Computed values

With DFT (PBEsol), we obtain for the band of the in-plane vibration of H bonded to three Mo (mixed with the up-and-down vibration of H bonded to three Mo; the higher in wavenumber of 2 such; one mode per cell) at the reacting site before the step OMe* + H* → MeOH (earlier: MeOH dissociates at a bond to H) on adsorbate-free Mo(110) (1.1 nm² supercell) (remark: such values missed their lab check in r2SCAN+rVV10) a harm. freq. of 855 cm^-1. Calculations on the band of the O-H stretch of hydrogen-bonded OH bonded to Si (the lower in wavenumber of 2 such; one mode per cell) at the reacting site before the step O-H* + O-Hf(OH)3* → (O)2Hf(OH)2* + H2O (earlier: HfCl4 binds at O-H and loses Cl as HCl, then H2O replaces the grafted group's Cl with OH, releasing HCl (three times)) on amorphous SiO2 surface carrying 4.1 × 10¹⁴ OH/cm² (1.5 nm² supercell) with rev-vdW-DF2 (remark: such values missed their lab check in r2SCAN+rVV10; one small patch, and a learned potential made the glass) yield a harm. freq. of 2994 cm^-1. With DFT (PBEsol), we obtain for the N-C pair (N(Ge)–C(Ge)) in germanium-I (at the measured lattice, charge -3, C1 symmetry, local vibrational mode: the highest of 5, mainly a stretch of C-N) an ω_harm (64-site cell, 1 k-point) of 1647 cm^-1. With rev-vdW-DF2, we obtain for the band of the rock of CH3 bonded to Si (mixed with the rock of CH3 bonded to Ru and Si; the lower in wavenumber of 2 such; one mode per cell) at the reacting site before the step SiMe3* → SiMe2* + Me* (earlier: SiMe3(NMe2) dissociates at its bond to NMe2) on bare Ru(0001) (1.0 nm² cell) (remark: such values missed their lab check in r2SCAN+rVV10) a harm. freq. of 695 cm^-1. With DFT (PBEsol), we obtain for the band of the C-C stretch of CH3 bonded to C (mixed with the bend of CH bonded to two C and Ru; one mode per cell) at the reacting site after the step Ru(EtCp)2 → C14H17Ru* + H* (Ru(EtCp)2 dissociates at a C-H bond of an ethyl's CH3) on adsorbate-free Ir(111) (1.0 nm² supercell) (remark: such values missed their lab check in r2SCAN+rVV10; the product may have lower forms) a harm. freq. of 964 cm^-1. With HSE06 at r²SCAN's lattice, we obtain for the N-Ge pair (N(O)–Ge(Y)) in C-type yttrium sesquioxide (charge +1, C1 symmetry, local vibrational mode: the 3rd highest of 4) (remark: its lab check passed, but had no case like this; may lie within the host's longitudinal optical band) a harm. freq. of 639 cm^-1. Calculations on the band of the bend of OH bonded to two Al (mixed with the Al-O stretch of OH bonded to two Al; the 3rd highest in wavenumber of 4 such; 2 modes per cell) at the reacting site after the step O-H* + Hf(MeCp)2Me(OMe) → O-Hf(MeCp)2(OMe)* + CH4 on hydroxyl-terminated α-Al2O3(0001) (15.3 μ-OH/nm²) (1.4 nm² supercell) with rev-vdW-DF2 (remark: such values missed their lab check in r2SCAN+rVV10; the product may have lower forms; less sure, as it couples to atoms that were held) yield an intensity-weighted centroid of the harmonic frequencies of 672 cm^-1. Calculations on a gain peak (mostly the scissor of NH2 bonded to Ge) in the infrared difference spectrum (after less before, reacting groups only, field normal to the surface, 20 cm-1 line width) of the step NH3(g) → NH2* + H* (at neighbouring atoms of two dimers in one row (bare Ge and bare Ge)) on clean Si(001)-2×1 (2.4 nm² cell) with r²SCAN+rVV10 (remark: the product may have lower forms) yield a harm. freq. of 1554 cm^-1. Calculations on substitutional vanadium on the Si site paired with C on the Si site in 4H-carborundum (space group P6_3mc) (4H polytype, charge 0, C1 symmetry, local vibrational mode: the 4th highest of 6, mostly of atoms other than the defect's C, in a phonon gap) with DFT (r2SCAN) (remark: its lab check passed, but had no case like this) yield a harm. freq. of 689 cm^-1 and a harmonic frequency with ¹³C substituted for ¹²C at the defect C atom of 687 cm^-1. With PBEsol at r²SCAN's lattice, we obtain for the H-vacancy pair (H(i)–V(As)) in zinc-blende aluminium arsenide (space group F-43m) (charge +2, C3v symmetry, local vibrational mode: the 2nd highest of 3, a bend or wag of H across its bond to Al, 2-fold degenerate) an ω_harm (64-site cell, 1 k-point) of 508 cm^-1. Calculations on the band of the symmetric C-H stretch of CH3 bonded to O (2 modes per cell) at the reacting site after the step N-H* + Si(nPr)(OMe)3 → N-Si(nPr)(OMe)2* + MeOH on β-Si3N4(0001) with NH2 and NH coverages of 6.0 and 6.0 nm⁻² (1.5 nm² supercell) with DFT (PBEsol) (remark: such values missed their lab check in r2SCAN+rVV10; the product may have lower forms) yield an intensity-weighted centroid of the harmonic frequencies of 2907 cm^-1. With DFT (r2SCAN), we obtain for the N-Be pair (N(As)–Be(Ga)) in zinc-blende gallium monoarsenide (space group F-43m) (charge -1, C3v symmetry, local vibrational mode: the 3rd highest of 4) a harm. freq. of 377 cm^-1, an ω_harm (64-site cell, 1 k-point) of 385 cm^-1 and a harmonic wavenumber after ¹⁴N → ¹⁵N isotopic substitution at the defect N atom of 372 cm^-1. Calculations on the S-B pair (S(N)–B(Ga)) in wurtzite gallium mononitride (charge +1, Cs symmetry, local vibrational mode: the 2nd highest of 8) with PBEsol at r²SCAN's lattice yield a harm. freq. of 792 cm^-1. With hybrid DFT (HSE06), we obtain for C on S's site next to a vacancy of S in 2H-WS2 (space group P63/mmc) (2H polytype, at the measured lattice, charge 0, C3v symmetry, local vibrational mode: the 2nd highest of 2) a harm. freq. of 562 cm^-1. Calculations on the Y-C pair (Y(Hf)–C(O)) in hafnium(IV) oxide (space group Pca2_1) (charge +1, at a 3-fold site of O, C1 symmetry, local vibrational mode: the only one) with PBEsol at r²SCAN's lattice (remark: its lab check passed, but had no case like this) yield a harm. freq. of 940 cm^-1. With DFT (r2SCAN), we obtain for the H-vacancy pair (H(i)–V(Se)) in 2H-tungsten(IV) selenide (2H polytype, at the measured lattice, charge 0, Cs symmetry, local vibrational mode: the highest of 3) a harm. freq. of 1199 cm^-1 and a harmonic vibrational frequency of the deuterated defect (H → D) of 850 cm^-1.